Pd2AgCu3 [Fddd] by r2SCAN+D3(BJ) -> ΔEf -0.04 eV/atom
MgTi3Ru4 [R-3m] by SevenNet-0 (machine-learned potential) (remark: without LO-TO splitting) -> highest Γ-point phonon frequency 292 cm⁻¹
CuInSn [I-4m2] by PET-OMAD-S (machine-learned potential) -> V/N 21.0 Å3/atom
Pb2Ge3O8 [C2/m] by DFT-HSE06 -> theoretical band gap 4.41 eV